Formula & Symmetry & System & Theory & Remark & Result \\
\hline
In2PBr & Pmn21 & sheet, 1 layer & HSE06@PBE & - & CBM depth below vacuum 5.1 eV \\
sodium ferrite & C2/m, No. 12 & Cd-on-Fe substitution, on 1 of 8 sublattice sites & DFT-PBE & doubtful & substitutional energy 1.0 eV \\
rock-salt LiCl & Fm-3m & (110) surface, 16.1 Å film & HSE06@PBE & - & CBM depth below vacuum 1.3 eV \\
zirconium silicon telluride & P4/nmm, No. 129 & neutral Te self-interstitial, vs. pure elements, 24 atoms/cell & DFT-r2SCAN & doubtful: it includes the strain energy of another functional's geometry & defect formation energy 5.2 eV \\